{"formula": "amorphous SiO2 surface with an OH density of 4.1 nm⁻²", "case": "reaction Ru(tmm)(CO)3 → Ru(tmm)(CO)2* + CO (Ru(tmm)(CO)3 = tricarbonyl(trimethylenemethane)ruthenium) at a full inhibitor layer of trimethoxy(propyl)silane (bound by Si(nPr)(OMe)3 + H* → SiC5H13O2* + CH4O; 2.8 per nm²), less one molecule per cell,, 1.45 nm² periodic slab, gas held at 10 Pa", "xc": "transition-state theory on rev-vdW-DF2//r2SCAN+rVV10", "remark": "not checked against measurements; an unconfirmed saddle; one patch of a glass that a learned potential made; the slab has a lower form; with estimated vibrations", "Arrhenius activation energy of the surface reaction starting from the adsorbed state at 250 °C [eV]": 1.93, "log10(k/s⁻¹) from the adsorbed state at 250 °C": -6.6, "log10(k_−1/s⁻¹) for the reverse step at 250 °C": 8.9, "log10 of the reaction probability at 250 °C": -17.9}
{"formula": "adsorbate-free W (110) facet", "case": "C atom (in C3H9Si; bonded to 3 H and Si, and to W of the surface; one of 2 alike) of reacted SiHMe3 (split into C3H9Si (on W) and H (on W)), at a coverage of 0.88/nm²", "xc": "PBEsol ΔSCF on r2SCAN+rVV10 geometries", "remark": "its lab check passed, but had no case like this; other products may be lower", "C 1s BE (vs. EF, one-point calibration to experiment) [eV]": 283.94}
{"formula": "CH3CHOH adsorbate on Co(0001)", "xc": "rev-vdW-DF2", "nearest surface Co distance from adsorbate C [Å]": 2.03, "nearest surface Co distance from adsorbate H [Å]": 1.84, "nearest surface Co distance from adsorbate O [Å]": 2.11, "longest C-H bond length in the adsorbate [Å]": 1.15, "C–C bond distance in the adsorbate [Å]": 1.52, "d(C–O) in the adsorbate [Å]": 1.48}
{"formula": "H-adsorbed Al(110) (θ = 13.3 H/nm², initially adsorbate-free surface)", "case": "removal of one surface atom as AlH(g), 0.90 nm² supercell", "xc": "rev-vdW-DF2//r2SCAN+rVV10", "remark": "not checked against measurements; a rebuilt layer, which a real surface needn't reach; an upper bound", "minimum removal energy over the sites sampled, any ligands coming from the surface [eV]": 2.88}
{"formula": "elementary step CHNH2* → NH2* + CH* on the Mo/N termination of β-Mo2N(001)", "xc": "RPBE//rev-vdW-DF2", "remark": "not checked against measurements", "reaction energy for separately adsorbed reactants and products [eV]": -1.21}
{"formula": "reduced-density amorphous InGaZnO4 (ρ = 4.75 g cm⁻³)", "case": "O atom (bonded to 2 In and 1 Zn at 1.94 to 2.09 Å), melt-quench model no. 5, without defects", "xc": "LAK on r2SCAN geometries", "remark": "such values missed their lab check; a learned potential made the glass", "¹⁷O quadrupolar coupling constant C_Q [MHz]": 3.93}
{"formula": "initially bare Si(100), with buckled dimers (p(2×2)), then modified (added F: 8.5 per nm²)", "case": "recoil ejection of F from the surface, kick along the outward normal to the F atom, which has 1 F-Si bond to the surface and is outermost, 1.18 nm² cell at 0 K", "xc": "r2SCAN molecular dynamics", "remark": "this method missed its lab check on differences between elements' cohesive energies; from the kinematics of one elastic head-on hit from behind, so not a sputtering threshold", "He ion energy required to give the threshold recoil in a head-on elastic collision [eV]": 11.7, "Ne ion energy required to give the threshold recoil in a head-on elastic collision [eV]": 6.71, "Ar ion energy required to give the threshold recoil in a head-on elastic collision [eV]": 7.67, "Kr ion energy required to give the threshold recoil in a head-on elastic collision [eV]": 11.1, "Xe ion energy required to give the threshold recoil in a head-on elastic collision [eV]": 15.2, "knock-on threshold (incident electron energy) [keV]": 55.1}
{"formula": "reaction Ti(N(CH3)2)N* → Ti(N(CH3)2)* + N* on N/Ti-terminated TiN(100)", "xc": "RPBE//rev-vdW-DF2", "Ea from the adsorbed reactant [eV]": 3.34}
{"formula": "wurtzite AlN", "sg": "P63mc", "case": "Cl on N's site, charge -1, spin 1/2, about Cs symmetry, nucleus: N with 4 Al at 1.87 to 1.92 Å, 3.65 Å from the atom with the most spin, mean of 2 alike", "xc": "DD-PBE0 on HSE06 geometries", "isotropic ¹⁴N hfcc [MHz]": 14.2, "dipolar hyperfine coupling T of ¹⁴N (A∥ = A_iso + 2T) [MHz]": 1.17, "e²Qq/h (¹⁴N) [MHz]": 0.29, "spin density integrated over the atom's Voronoi cell [electrons]": 0.031}
{"formula": "Al3Pd2", "sg": "P-3m1, #164", "case": "Pd excess of 0.2 at.%", "xc": "r2SCAN + transition-state theory with r2SCAN vibrations", "remark": "this method missed its lab check on diffusion in compounds; a lower path may exist", "local Arrhenius slope −kB ∂ln D/∂(1/T) at 300 °C for net-transport, non-tracer D of whole formula units within the basal plane [eV]": 2.21, "log10 of the mass-transport (not tracer) diffusion coefficient of whole formula units in cm²/s at 100 °C in the basal plane": -32.1, "log10 of the mass-transport (not tracer) diffusion coefficient of whole formula units in cm²/s at 300 °C in the basal plane": -21.7, "log10 of the mass-transport (not tracer) diffusion coefficient of whole formula units in cm²/s at 400 °C in the basal plane": -18.8, "pre-exponential factor of the net-transport (non-tracer) diffusion coefficient of whole formula units in the basal plane [cm²/s]": 0.005, "basal-plane activation volume for net diffusive transport of whole formula units (not tracer diffusion) [atomic volumes]": 0.24}
{"formula": "O_Ti in Ti5Si3(0001) (Si/Ti-terminated, site depth 1.1 Å)", "case": "O displaced from the lattice site after relaxation", "xc": "RPBE on rescaled rev-vdW-DF2 geometries", "remark": "the same calculation in rev-vdW-DF2 missed its lab check on pure metals; a whole plane shifted sideways, so it may depend on the slab's size; metastable, as the impurity lies over 1 eV lower away from the site", "substitutional formation energy E_f (μ_O from gaseous H2O minus H2, μ_Ti from bulk solid Ti) [eV]": 1.75, "energy of segregation from the corresponding site 3.8 Å deep to this site (negative if favorable) [eV]": -1.24}
{"formula": "gaseous TiF3(NH2)", "case": "name: amidotrifluorotitanium", "xc": "binary-encounter-Bethe (BEB) theory on Hartree-Fock orbitals with an ωB97M-V threshold", "remark": "not checked against measurements; Hartree-Fock's electronic state may differ from DFT's", "rate coefficient for ionization by electron impact (Maxwell–Boltzmann distribution, k_BT_e = 2 eV) [m³/s]": 5.9e-17, "rate coefficient for ionization by electron impact (Maxwell–Boltzmann distribution, k_BT_e = 3 eV) [m³/s]": 5.9e-16, "rate coefficient for ionization by electron impact (Maxwell–Boltzmann distribution, k_BT_e = 5 eV) [m³/s]": 5e-15, "rate coefficient for ionization by electron impact (Maxwell–Boltzmann distribution, k_BT_e = 10 eV) [m³/s]": 3.5e-14}
{"formula": "gas-phase dissociation CoCp(N2) → CoCp + N2", "xc": "PBE0-D3(BJ)//ωB97X-D3(BJ)", "remark": "not checked against measurements", "bond dissociation energy at 0 K [eV]": 1.16}
{"formula": "interstitial O in amorphous In-Ga-Zn oxide (In:Ga:Zn = 3:1:2)", "case": "at a site where it rests at charge 0 as a peroxide ion, with O bonded to Ga at 1.86 Å, In at 2.27 Å, and O bonded to Zn at 2.02 Å, In at 2.32 Å", "xc": "HSE06 (relaxed in HSE06)", "remark": "a learned potential made the glass; not checked against measurements, and a related check on crystals missed; one site in one model", "effective U of the defect [eV]": -0.92}
{"formula": "polar orthorhombic (Pca21) HfO2 with La on 6.25% of the cation sites and Ta on 6.25% of the cation sites", "case": "zero external stress, one special quasi-random Hf28La2Ta2O64 cell, domain-wall-free switching with interchange of the spacer and polar layers", "xc": "DFT-PBEsol", "remark": "not checked against measurements", "energy offset of the reversed-polarization state from the starting state, without dopant migration [meV per formula unit]": -3.0, "Psp (half the switching charge along c) [μC/cm²]": 52.5}
{"formula": "substitutional F at the O site in a-InGaZnO with In:Ga:Zn = 1:2:1", "case": "3-fold O site, pre-defect distances 1.87/1.91 Å to Zn and 1.99 Å to In", "xc": "HSE06 (relaxed in HSE06)", "remark": "a learned potential made the glass; not checked against measurements; one site in one model", "ΔE_rxn of O vacancy filling (½F2 reference, charge 0 → +1, EF = EC, negative when favored) [eV]": -3.59, "ΔE_rxn of O vacancy filling (½F2 reference, charge +2 → +1, EF = EC, negative when favored) [eV]": -4.77}